DFT results

crystal & system & method & remark & result \\
\hline
adlayer of Cp on Si/Ti-terminated C54-TiSi2(131) (axes a < b < c) & 1.11 nm² cell & r2SCAN+rVV10//rev-vdW-DF2 & not checked against measurements & average formation energy per adsorbate at a coverage of 0.9 nm⁻², relative to gas-phase CH4 and H2 4.55 eV; average formation energy per adsorbate at a coverage of 1.8 nm⁻², relative to gas-phase CH4 and H2 4.63 eV; average formation energy per adsorbate at a coverage of 2.7 nm⁻², relative to gas-phase CH4 and H2 5.11 eV; average formation energy per adsorbate at a coverage of 3.6 nm⁻², relative to gas-phase CH4 and H2 5.44 eV \\
Mo(321) slab with a NH adsorbate layer & 1.11 nm² cell & rev-vdW-DF2 & the surface itself rearranges; a forced packing, past saturation & average formation energy per adsorbate at a coverage of 21.6 nm⁻², relative to gas-phase NH3 and H2 0.03 eV \\
adsorbed NH layer on Si-terminated h-MoSi2(10-11) & 1.07 nm² cell & RPBE//rev-vdW-DF2 & not checked against measurements; the surface itself rearranges; at best metastable in rev-vdW-DF2 & average formation energy per adsorbate at a coverage of 18.7 nm⁻², relative to gas-phase NH3 and H2 0.39 eV \\
adlayer of hfac on Ir(211) & 1.82 nm² cell, hfac: hexafluoroacetylacetonate & optB88-vdW//rev-vdW-DF2 & not checked against measurements; a forced packing, past saturation & ⟨ΔEf⟩ per adsorbate at 3.3 nm⁻² vs. H2O(g), CH4(g), HF(g), H2(g) 8.47 eV; ⟨ΔEf⟩ per adsorbate at 3.8 nm⁻² vs. H2O(g), CH4(g), HF(g), H2(g) 9.18 eV \\
an adlayer of Cp on Ru(10-11) & 1.59 nm² cell & rev-vdW-DF2 & not checked against measurements & average formation energy per adsorbate at a coverage of 0.6 nm⁻², relative to gas-phase CH4 and H2 3.24 eV; average formation energy per adsorbate at a coverage of 1.3 nm⁻², relative to gas-phase CH4 and H2 3.33 eV; average formation energy per adsorbate at a coverage of 1.9 nm⁻², relative to gas-phase CH4 and H2 3.44 eV; average formation energy per adsorbate at a coverage of 2.5 nm⁻², relative to gas-phase CH4 and H2 3.51 eV; average formation energy per adsorbate at a coverage of 3.2 nm⁻², relative to gas-phase CH4 and H2 3.73 eV; average formation energy per adsorbate at a coverage of 3.8 nm⁻², relative to gas-phase CH4 and H2 3.96 eV \\
an adlayer of EtCp on Rh(211) & 1.78 nm² cell & optB88-vdW//rev-vdW-DF2 & not checked against measurements; at best metastable in rev-vdW-DF2; a forced packing, past saturation & average formation energy per adsorbate at a coverage of 4.5 nm⁻², relative to gas-phase CH4 and H2 6.20 eV \\